Calculated properties

amorphous InGaZnO4 of low density (4.75 g/cm³), 96 O atoms, defect-free, quenched sample 4
functional: DFT-r2SCAN
remark: such values missed their lab check; a learned potential made the glass
mean absolute C_Q(¹⁷O) (all sites): 4.33 MHz
average absolute ¹⁷O NQCC (C_Q) across the 73 sites bonded to 3 metal cations: 4.84 MHz
average absolute ¹⁷O NQCC (C_Q) across the 22 sites bonded to 4 metal cations: 2.56 MHz